SevenNet-l3i5 (machine-learned potential) gives monoclinic Nb2As3 (space group C2/m, #12) (remark: without LO-TO splitting) a top zone-centre optical mode of 298 cm^-1.